Q: What does HISS give for the point defect Zr_{Ga} in gallium arsenide (μ_tot(q = +1) = 0 μB, μ_tot(q = 0) = 1 μB) (remark: such values missed their lab check)?
A: The relaxation energy (charge +1, from the geometry of charge 0) is 0.10 eV, the Huang Rhys factor (charge +1, from the geometry of charge 0) is 4.9, the effective phonon energy (charge +1, along the +1/0 configuration coordinate) is 20 meV, the relaxation energy (charge 0, from the geometry of charge +1) is 0.10 eV, the Huang Rhys factor (charge 0, from the geometry of charge +1) is 4.8 and the effective phonon energy (charge 0, along the +1/0 configuration coordinate) is 20 meV.

Q: What does HSE06 give for F on C's site next to interstitial F in 4H-SiC (space group P63mc) (on the quasi-cubic site of C, net spin 1 μB at charge +1 and 0 μB at charge 0) (remark: such values missed their lab check)?
A: The relaxation energy (charge +1, from the geometry of charge 0) is 0.15 eV, the Huang Rhys factor (charge +1, from the geometry of charge 0) is 1.9, the effective phonon energy (charge +1, along the +1/0 configuration coordinate) is 50 meV, the relaxation energy (charge 0, from the geometry of charge +1) is 0.14 eV, the Huang Rhys factor (charge 0, from the geometry of charge +1) is 1.9 and the effective phonon energy (charge 0, along the +1/0 configuration coordinate) is 48 meV.

Task: estimate the HISS result for the point defect Ni_{Zr} in monoclinic zirconia (μ_tot(q = -2) = 2 μB, μ_tot(q = -3) = 1 μB) (remark: such values missed their lab check).
Answer: relaxation energy (charge -2, from the geometry of charge -3) 1.53 eV

Task: estimate the HSE06 result for the point defect Co_{La} in hexagonal lanthanum oxide (space group P-3m1) (μ_tot(q = +1) = 5 μB, μ_tot(q = 0) = 4 μB) (remark: such values missed their lab check).
Answer: relaxation energy (charge +1, from the geometry of charge 0) 1.06 eV, Huang Rhys factor (charge +1, from the geometry of charge 0) 28, effective phonon energy (charge +1, along the +1/0 configuration coordinate) 32 meV, relaxation energy (charge 0, from the geometry of charge +1) 1.11 eV, Huang Rhys factor (charge 0, from the geometry of charge +1) 31 and effective phonon energy (charge 0, along the +1/0 configuration coordinate) 31 meV

Task: estimate the DD-r2SCAN result for the V_{O}–S_{O} pair in m-hafnium oxide (first O site 3-coordinate by Hf, mean 2.08 Å, second O site 3-coordinate by Hf, mean 2.08 Å, spin-only moments 1 μB (charge -1) and 0 μB (charge -2)) (remark: it has rearranged away from the named sites; one charge is never the lowest (negative U); such values missed their lab check).
Answer: relaxation energy (charge -1, from the geometry of charge -2) 0.79 eV, Huang Rhys factor (charge -1, from the geometry of charge -2) 29, effective phonon energy (charge -1, along the -1/-2 configuration coordinate) 20 meV, relaxation energy (charge -2, from the geometry of charge -1) 0.69 eV, Huang Rhys factor (charge -2, from the geometry of charge -1) 24 and effective phonon energy (charge -2, along the -1/-2 configuration coordinate) 20 meV

Q: What does r²SCAN give for N on Ge's site next to Sn on Ge's site in diamond-cubic Ge (space group Fd-3m) (net spin 1 μB at charge 0 and 0 μB at charge -1) (remark: such values missed their lab check)?
A: The relaxation energy (charge -1, from the geometry of charge 0) is 0.02 eV.

Q: What does HISS give for a vacancy of Ga next to interstitial F in wurtzite GaN (space group P63mc) (net spin 0 μB at charge -2 and 1 μB at charge -3) (remark: a lower electronic state was found; one charge is never the lowest (negative U); such values missed their lab check)?
A: The relaxation energy (charge -2, from the geometry of charge -3) is 3.08 eV.

Task: estimate the HSE06 result for Ga on Al's site next to interstitial H in alpha-Al2O3 (space group R-3c) (net spin 1 μB at charge -2 and 0 μB at charge -3, in a metastable form at charge -2) (remark: it has rearranged away from the named sites; the pair isn't bound at some charges; such values missed their lab check).
Answer: relaxation energy (charge -2, from the geometry of charge -3) 1.81 eV, Huang Rhys factor (charge -2, from the geometry of charge -3) 31, effective phonon energy (charge -2, along the -2/-3 configuration coordinate) 52 meV, relaxation energy (charge -3, from the geometry of charge -2) 1.73 eV, Huang Rhys factor (charge -3, from the geometry of charge -2) 26 and effective phonon energy (charge -3, along the -2/-3 configuration coordinate) 59 meV

Task: estimate the r²SCAN result for the V_{O}–N_{O} pair in β-gallium oxide (space group C2/m) (first O site 4-coordinate by Ga, mean 2.01 Å, second O site 4-coordinate by Ga, mean 2.01 Å, spin-only moments 1 μB (charge +2) and 0 μB (charge +1), charge +2 in a higher-lying local minimum) (remark: from an extrapolated curve; such values missed their lab check).
Answer: relaxation energy (charge +2, from the geometry of charge +1) 0.99 eV and Huang Rhys factor (charge +2, from the geometry of charge +1) 28

Task: estimate the HISS result for the Sn_{Si}–In_{Si} pair in silicon (μ_tot(q = 0) = 1 μB, μ_tot(q = -1) = 0 μB) (remark: the pair isn't bound at some charges; such values missed their lab check).
Answer: relaxation energy (charge 0, from the geometry of charge -1) 0.16 eV, Huang Rhys factor (charge 0, from the geometry of charge -1) 7.1, effective phonon energy (charge 0, along the 0/-1 configuration coordinate) 22 meV, relaxation energy (charge -1, from the geometry of charge 0) 0.18 eV, Huang Rhys factor (charge -1, from the geometry of charge 0) 7.1 and effective phonon energy (charge -1, along the 0/-1 configuration coordinate) 26 meV

Q: What does HISS give for the N_{O}–Li_{Zn} pair in IGZO (space group P2/m) (cation-ordered structure, O site coordinated by 2 Ga + 2 Zn, average distance 2.03 Å, total magnetic moment 2 μB for q = +2 and 1 μB for q = +1, metastable configuration for q = +2) (remark: one charge is never the lowest (negative U); such values missed their lab check)?
A: The relaxation energy (charge +2, from the geometry of charge +1) is 1.57 eV, the Huang Rhys factor (charge +2, from the geometry of charge +1) is 62, the effective phonon energy (charge +2, along the +2/+1 configuration coordinate) is 22 meV, the relaxation energy (charge +1, from the geometry of charge +2) is 1.70 eV, the Huang Rhys factor (charge +1, from the geometry of charge +2) is 52 and the effective phonon energy (charge +1, along the +2/+1 configuration coordinate) is 30 meV.

Task: estimate the DD-r2SCAN result for the point defect Co_{B} in c-boron nitride (μ_tot(q = +1) = 1 μB, μ_tot(q = 0) = 2 μB) (remark: such values missed their lab check).
Answer: relaxation energy (charge +1, from the geometry of charge 0) 0.49 eV, Huang Rhys factor (charge +1, from the geometry of charge 0) 5.6, effective phonon energy (charge +1, along the +1/0 configuration coordinate) 72 meV, relaxation energy (charge 0, from the geometry of charge +1) 0.56 eV, Huang Rhys factor (charge 0, from the geometry of charge +1) 6.1 and effective phonon energy (charge 0, along the +1/0 configuration coordinate) 78 meV

Q: What does r²SCAN give for the point defect La_{Zr} in HZO (space group Pc) (μ_tot(q = 0) = 1 μB, μ_tot(q = -1) = 0 μB) (remark: the same atoms are lower as another defect; from an extrapolated curve; such values missed their lab check)?
A: The relaxation energy (charge 0, from the geometry of charge -1) is 0.71 eV and the Huang Rhys factor (charge 0, from the geometry of charge -1) is 20.

Q: What does r²SCAN give for the V_{O}–C_{Si} pair in quartz (silica) (space group P3221) (total spin moment of 1 μB in the +1 charge state and 0 μB in the 0 charge state, with a metastable structure in the 0 charge state) (remark: one charge is never the lowest (negative U); such values missed their lab check)?
A: The relaxation energy (charge 0, from the geometry of charge +1) is 2.80 eV.

Task: estimate the DD-r2SCAN result for the point defect Pd_{Ga} in gallium phosphide (μ_tot(q = 0) = 3 μB, μ_tot(q = -1) = 2 μB) (remark: the spin is unsure; such values missed their lab check).
Answer: relaxation energy (charge 0, from the geometry of charge -1) 0.20 eV, Huang Rhys factor (charge 0, from the geometry of charge -1) 12, effective phonon energy (charge 0, along the 0/-1 configuration coordinate) 15 meV, relaxation energy (charge -1, from the geometry of charge 0) 0.18 eV, Huang Rhys factor (charge -1, from the geometry of charge 0) 11 and effective phonon energy (charge -1, along the 0/-1 configuration coordinate) 15 meV

Task: estimate the DD-r2SCAN result for the Ge_{Si}–C_{Si} pair in beta-silicon nitride (space group P63/m) (total spin moment of 1 μB in the +1 charge state and 0 μB in the 0 charge state, with a metastable structure in the 0 charge state) (remark: such values missed their lab check).
Answer: relaxation energy (charge 0, from the geometry of charge +1) 1.51 eV